Crystal	Space group	Method	Result
Ba₂Rh₅Si₄	Fmmm	r2SCAN meta-GGA	mean Bader charge (Ba) 1.28 e; mean Bader charge (Rh) -0.93 e; mean Bader charge (Si) 0.51 e
MoNiSi	Pnma	r2SCAN meta-GGA	field gradient Vzz (Mo) 4.83 ×10²¹ V/m²; field gradient's asymmetry (Mo) 0.30; quadrupole coupling size (Mo) 2.57 MHz; highest NQR line (Mo) 0.757 MHz; field gradient Vzz (Ni) 0.93 ×10²¹ V/m²; field gradient's asymmetry (Ni) 0.93
SrLaRu₂Si₂	P4mm	r2SCAN meta-GGA	states at the Fermi level 0.60 per eV per atom
K₃Y₃PuS₈	R3̄m	r2SCAN+rVV10	field gradient Vzz (K) -1.74 ×10²¹ V/m²; field gradient's asymmetry (K) 0.31; quadrupole coupling size (K) 2.54 MHz; highest NQR line (K) 1.29 MHz; field gradient Vzz (Y) 2.39 ×10²¹ V/m²; field gradient's asymmetry (Y) 0.17
La₂Ni₄AlGe₃	P4̄m2	r2SCAN meta-GGA	volume 17.1 Å³/atom
Ag₆MgMo₁₀O₃₃	P1	r2SCAN+U	computed least direct gap 1.25 eV
LaYNi4In2	Pmm2	r2SCAN meta-GGA	elastic constant (C11) 149 GPa; elastic constant (C12) 65.7 GPa; elastic constant (C13) 76.1 GPa; elastic constant (C22) 161 GPa; elastic constant (C23) 38.4 GPa; elastic constant (C33) 144 GPa
Fe₂MnGe	F4̄3m	r2SCAN meta-GGA	site moments (Mn) 3.37 μB; site moments (Ge) -0.06 μB
Sr₅ZnIn₄	P4/mmm	r2SCAN meta-GGA	permittivity at 633 nm (ε1) -7.3; permittivity at 633 nm (ε2) 12
KCu₂TaS₄	Ama2	r2SCAN meta-GGA	distance to the next valence band 0.00 eV
CsNiPdF5	Imma	r2SCAN+U	electron density of states mass 5.1 m_e; effective density of conduction states at 300 K 2.8e+20 per cm³; distance to the next conduction band of its spin 0.16 eV; hole mass 1.4 m_e; hole density of states mass 3.6 m_e; effective density of valence states at 300 K 1.7e+20 per cm³
Ni₃S	C2	r2SCAN meta-GGA	volume 11.7 Å³/atom